[rev-vdW-DF2] CH3CH2CHCH2 adsorbed on Ru(0001): d_min(C–Ru), adsorbate C to surface Ru = 2.16 Å, intra-adsorbate C–H bond length = 1.15 Å, longest C-C bond length in the adsorbate = 1.52 Å